Calculated properties

| Formula | Space group | Case | Functional | Remark | Result |
|---|---|---|---|---|---|
| clean, dimerized Si0.5Ge0.5(100) with p(2x2) dimer buckling | - | Al atom (in C4H10AlO; bonded to O and C, and to Ge of the surface) of reacted AlMe2(OiPr) (split into C4H10AlO (on Ge and Si) and CH3 (on Si)), coverage = 0.82/nm2 | r2SCAN on r2SCAN+rVV10 geometries | one random arrangement of the alloy; other products may be lower | Bader charge on Al in the ground state 2.14 e; Q_Bader of Al (final state, incl. core-hole charge) 1.44 e; increase in the adsorbate's Bader electron population with the core hole (an overestimate of the charge transfer) 1.32 |
| isolated neutral La–Pb diatomic system | - | lowest-energy electronic solution found, vs. two non-interacting atoms | scalar-relativistic MP2 | not checked against measurements; lacks spin-orbit coupling, which matters here | E_int at R = 1.2 Å 167.8 eV; E_int at R = 1.3 Å 114.7 eV; E_int at R = 1.4 Å 79.24 eV; E_int at R = 1.5 Å 54.97 eV; E_int at R = 1.6 Å 38.04 eV; E_int at R = 1.8 Å 17.36 eV |
| H_i in a-In-Sn-Zn-O (In:Sn:Zn = 4:1:1) | - | simulation cell of 150 atoms, sample ID 4, Fermi level at the conduction band bottom, energies vs. ½H2 | r²SCAN | a learned potential made the glass; the activation energy is too high, to judge by measurements on In-Ga-Zn oxides | formation energy of the most stable site plus percolation barrier for migration, charge +1 -0.34 eV |
| cubic TiRu | Pm-3m | substitutional Y on the Ru site (YRu) | RPBE on r2SCAN geometries | not checked against measurements; may not be converged with the cell's size | Y impurity formation energy, referenced to bulk Y and bulk Ru 4.22 eV |